Simulation summary

MgMn3Se3Te [P3m1, #156] / LDA (remark: not the ground state) / density of states within about 0.2 eV of the Fermi level 0.529 states/eV per atom / spin polarisation near the Fermi level -80.91 % / largest spin moment on one atom 4.189 μB
TiIrRhPt [Pmmm], +3% uniaxial strain along [100] / WC+SOC / density of states within about 0.2 eV of the Fermi level 0.572 states/eV per atom / mean Fermi velocity 4.654 10⁵ m/s
NbIrIn [P-62m] / LDA / density of states within about 0.2 eV of the Fermi level 0.434 states/eV per atom
Ti2AlN [P63/mmc] / SCAN+rVV10 / density of states within about 0.2 eV of the Fermi level 0.432 states/eV per atom